PET-OMat-S (machine-learned potential) gives the neutral C interstitial in Pt2Ag3 (space group P2/m, No. 10) (40-atom supercell, Ag-rich conditions) a defect formation energy of 1.43 eV.

r2SCAN meta-GGA predicts that Pd replacing Ir in TiFeIrGa (space group F-43m, No. 216) (1/8 substitution) (remark: doubtful) has a cell length a of 5.969 Å, a ⟨d_NN⟩ (dopant site, 8-fold coordination) of 2.592 Å and a lattice volume change on a per-atom basis of 0.640 %.

MACE-MPA-0 (machine-learned potential) gives TiSi3O8 (space group Immm) an elastic Debye temperature θ_D of 1039 K.

r2SCAN meta-GGA predicts that Ga substituting for Si (site 1 of 3) in ZrTi2Pt3Si3 (space group P3m1) (1 in 12) has a ΔE_sub of 0.81 eV.

MACE-MPA-0 (machine-learned potential) gives Au replacing P in CuPN2 (space group I-42d, No. 122) (1/8 substitution) (remark: doubtful) a ΔE_sub of 4.61 eV.

BEEF-vdW predicts that the (110) surface plane of SrWO4 (space group Cmc21, No. 36) (film thickness 7.5 Å) has a VBM depth below vacuum of 6.09 eV.

BLYP gives Li replacing Si (site 1 of 2) in α-Si3N4 (1/24 substitution) a total spin moment per cell of 3 Bohr magnetons and a maximum spin magnetic moment on a single atom of 0.581 Bohr magnetons.

HSE06 hybrid DFT predicts that Zr3Ni4Si4 (space group Immm) has a density of states within about 0.4 eV of the Fermi energy of 0.262 states/eV per atom.

GFN1-xTB (tight binding) predicts that a neutral C monovacancy (site 2 of 2) in Ge2C (space group P21, No. 4) (24-atom supercell) has a density of states within about 0.4 eV of the Fermi energy of 0.212 states/eV per atom.

MACE-MPA-0 (machine-learned potential) gives BaSnZnSb2 (space group Cmc21) a bulk modulus of 33 GPa.

DFT (PBEsol) predicts that a neutral N monovacancy (site 4 of 4) in Hf4CN3 (space group C2/m, No. 12) (48-atom supercell) has a density of states within about 0.4 eV of the Fermi energy of 0.259 states/eV per atom.

HISS gives Cu replacing Co in C15 TiCo2 (space group Fd-3m, No. 227) (1/16 substitution) a density of states within about 0.4 eV of the Fermi energy of 0.746 states/eV per atom.